Simulation summary

compound; space group; case; method; remark; result
ZrHfO4; Pc; defect pair of F substituting for O and a vacant O site, atomically ordered alloy, global-minimum geometry for each charge state q; HSE06; not checked against measurements; "ΔV_rel (q = +1, EF = EV) -1.2 Å^3; relaxation volume at charge +1, Fermi level at the bottom of the conduction band 0.6 Å^3; strain derivative of the defect formation energy, dE_f/dε, for biaxial tension in the (001) plane, q = +1, EF at the VBM -6 meV/%; linear coefficient of E_f(ε) for uniaxial stress in the [100] direction, ε > 0 in tension, charge state +1, εF at the VBM -18 meV/%"
3C-SiC; -; defect pair of O substituting for C and a vacant C site, lowest formation energy configuration for each q; DD-r²SCAN; not checked against measurements; "ΔV_rel (q = +2, EF = EV) -1.9 Å^3; relaxation volume at charge +2, Fermi level at the bottom of the conduction band -2.5 Å^3; minimum dE_f/dε over defect orientations for biaxial tensile strain in the (001) plane, q = +2, EF at the VBM 15 meV/%; biaxial strain coefficient of the defect formation energy ((001) plane, tensile positive), highest value over all orientations, charge state +2, Fermi energy at the valence-band edge 81 meV/%; strain derivative of the defect formation energy for uniaxial stress along [110] (tensile strain positive), charge state +2, EF at the VBM, minimum over defect orientations -134 meV/%; upper limit over orientations of the formation energy vs. tensile strain slope, uniaxial stress along [110], charge +2, Fermi energy at the valence band edge 150 meV/%"
cubic In2O3; -; Re substituting for In, lowest formation energy configuration for each q; r²SCAN; not checked against measurements; "ΔV_rel (q = +3, EF = EV) 1.9 Å^3; relaxation volume at charge +3, Fermi level at the bottom of the conduction band 18.1 Å^3"
beta-Ga2O3; -; As substituting for O, lowest formation energy configuration for each q; DD-r²SCAN; not checked against measurements; "ΔV_rel (q = -1, EF = EV) 18.2 Å^3; relaxation volume at charge -1, Fermi level at the bottom of the conduction band 11.1 Å^3; strain derivative of the defect formation energy, dE_f/dε, for biaxial tension in the (001) plane, q = -1, EF at the VBM -187 meV/%; linear coefficient of E_f(ε) for uniaxial stress in the [100] direction, ε > 0 in tension, charge state -1, εF at the VBM -14 meV/%"
theta-TaN; P-6m2; Mo substituting for Ta; r²SCAN; "a doubtful electronic state; not checked against measurements"; "relaxation volume -1.6 Å^3; biaxial strain coefficient of the formation energy, (001) plane, tensile strain positive 49 meV/%; slope of defect formation energy vs. axial tensile strain, uniaxial stress in the [100] direction 17 meV/%"
baddeleyite-type HfO2; -; N in an interstitial position, lowest formation energy configuration for each q; r²SCAN; not checked against measurements; "ΔV_rel (q = +3, EF = EV) 6.7 Å^3; relaxation volume at charge +3, Fermi level at the bottom of the conduction band 9.3 Å^3; strain derivative of the defect formation energy, dE_f/dε, for biaxial tension in the (001) plane, q = +3, EF at the VBM -116 meV/%; linear coefficient of E_f(ε) for uniaxial stress in the [100] direction, ε > 0 in tension, charge state +3, εF at the VBM 37 meV/%"
zircon-type HfSiO4; -; Mn substituting for Hf, lowest formation energy configuration for each q; DD-r²SCAN; not checked against measurements; "ΔV_rel (q = -2, EF = EV) 5.6 Å^3; relaxation volume at charge -2, Fermi level at the bottom of the conduction band -2.2 Å^3"
AlNi; Pm-3m; Zr substituting for Ni; r²SCAN; -; "relaxation volume in a 216-site supercell 17.7 Å^3; shortest defect–Al distance 2.68 Å; net atomic charge of the Zr defect atom from Bader analysis 0.85 e"
NiSi2; Fm-3m; Cu substituting for Ni; r²SCAN; the real crystal may never be dilute in its defects; "relaxation volume in a 192-site supercell 5.4 Å^3; shortest defect–Si distance 2.38 Å; net atomic charge of the Cu defect atom from Bader analysis -0.67 e"
ZnGaInO4; P2/m; Os substituting for Ga, cation-ordered cell, minimum-energy defect configuration for every charge state; DD-r²SCAN; not checked against measurements; "ΔV_rel (q = +3, EF = EV) 15.3 Å^3; relaxation volume at charge +3, Fermi level at the bottom of the conduction band 26.3 Å^3"
wurtzite ZnO; P6_3mc; defect pair of Si substituting for Zn and a vacant Zn site, lowest formation energy configuration for each q; HSEsol; not checked against measurements; "ΔV_rel (q = +1, EF = EV) -0.3 Å^3; relaxation volume at charge +1, Fermi level at the bottom of the conduction band 2.1 Å^3; strain derivative of the defect formation energy, dE_f/dε, for biaxial tension in the (001) plane, q = +1, EF at the VBM -30 meV/%; strain derivative of the defect formation energy for uniaxial stress along [100] (tensile strain positive), charge state +1, EF at the VBM, minimum over defect orientations -33 meV/%; upper limit over orientations of the formation energy vs. tensile strain slope, uniaxial stress along [100], charge +1, Fermi energy at the valence band edge 14 meV/%"
monoclinic ZrO2; P21/c; vacancy of O next to interstitial H, in its lowest form at each charge; DD-r²SCAN; not checked against measurements; "ΔV_rel (q = -1, EF = EV) 2.6 Å^3; relaxation volume at charge -1, Fermi level at the bottom of the conduction band 2.3 Å^3; strain derivative of the defect formation energy, dE_f/dε, for biaxial tension in the (001) plane, q = -1, EF at the VBM -71 meV/%; linear coefficient of E_f(ε) for uniaxial stress in the [100] direction, ε > 0 in tension, charge state -1, εF at the VBM -85 meV/%"